Simulation summary

Q: What does DFT (r2SCAN) give for V5B2HSe [I4/mcm, no. 140]?
A: The atomic volume is 10.1 Å^3/atom.

Task: estimate the r2SCAN+rVV10 result for Mg27Te16Se7S4 [F-43m, no. 216].
Answer: atomic volume 29.6 Å^3/atom